Calculated properties

wurtzite GaN (P63mc), Al on Ga's site next to Sc on Ga's site, charge 0, atom: Sc with 4 N at 2.06 to 2.07 Å, part of the defect / r2SCAN meta-GGA / net Bader charge on Sc in the ground state: 1.87 e
cubic Sc2O3 (Ia-3, cubic), Mg-vacancy pair (Mg(Sc)–Vac(O)), charge +1, on the Sc site with 6 O at 2.08 to 2.16 Å, atom: Sc with 5 O at 1.97 to 2.10 Å, 2.3 Å from the defect / r2SCAN meta-GGA / net Bader charge on Sc in the ground state: 2.03 e / Bader charge difference Δq of Sc (defective minus pristine crystal): -0.05 e
4H-SiC (P63mc), N on C's site next to Sc on Si's site, 4H polytype, charge 0, on the C site with 4 Si at 1.88 to 1.90 Å and the Si site with 4 C at 1.88 to 1.89 Å, atom: Sc with 3 C at 2.10 to 2.14 Å and 1 N at 2.11 Å, part of the defect / r2SCAN meta-GGA / net Bader charge on Sc in the ground state: 1.74 e
TiC (Fm-3m, cubic), vacancy-mediated migration of Sc, on Ti's site, paired with a vacancy of Ti / r2SCAN meta-GGA / QB(Sc, TS) from Bader charge analysis: 1.70 e / Sc magnetic moment at the saddle point: 0 μ_B / saddle-point relaxation volume: 10.2 Å³ / shortest Sc–C separation in the transition-state geometry: 2.21 Å